Computed values

Compound	Space group	System	Functional	Remark	Result
copper (Cu)	Fm-3m	freestanding 0.76-nm-thick (110)-oriented thin film, 6 atomic layers thick, top surface covered by an ordered nitrogen overlayer at 5.5 atoms nm⁻², T = 300 K, current ∥ [1-10]	PBEsol on rescaled r2SCAN geometries	not checked against measurements	ballistic conductance per width 4.10 G₀/nm; ballistic conductance per cross-sectional area 0.420 ×10¹⁵ S/m²; ratio to the bulk's ballistic conductance per area 0.355; ratio to the bulk's conductivity (at the same constant relaxation time) 0.194; ratio to the clean film's ballistic conductance (along the same crystal direction) 0.312
cobalt disilicide (CoSi2)	Fm-3m	freestanding 1.53-nm-thick (111)-oriented thin film, 15-atomic-layer slab, both surfaces Si-terminated, unrelaxed spacing of 0.77 Å to the subsurface Co layer, T = 300 K, transport along [1-21]	r2SCAN	not checked against measurements	ballistic conductance per width 15.6 G₀/nm; ballistic conductance per cross-sectional area 0.790 ×10¹⁵ S/m²; ratio to the bulk's ballistic conductance per area 0.973; ratio to the bulk's conductivity (at the same constant relaxation time) 0.813
nickel monoaluminide (NiAl)	Pm-3m	freestanding 1.29-nm-thick (100)-oriented thin film, 9 atomic planes, both outermost planes Al, [010] transport at 300 K	r2SCAN	not checked against measurements	ballistic conductance per width (Fermi level shifted by -0.2 eV) 16.8 G₀/nm; ballistic conductance per width (Fermi level shifted by -0.1 eV) 15.7 G₀/nm; ballistic conductance per width (Fermi level shifted by +0.1 eV) 16.4 G₀/nm; ballistic conductance per width (Fermi level shifted by +0.2 eV) 17.2 G₀/nm
molybdenum phosphide (MoP)	P-6m2	freestanding 1.75-nm-thick (0001)-oriented thin film, conduction along [1-100] at 300 K, ordered array of 5.5 nitrogen adatoms per nm² on the upper face of 11 atomic layers ending in molybdenum on both sides	r2SCAN	not checked against measurements	ballistic conductance per width 10.0 G₀/nm; ballistic conductance per cross-sectional area 0.443 ×10¹⁵ S/m²; ratio to the bulk's ballistic conductance per area 0.747; ratio to the bulk's conductivity (at the same constant relaxation time) 0.405; ratio to the clean film's ballistic conductance (along the same crystal direction) 0.786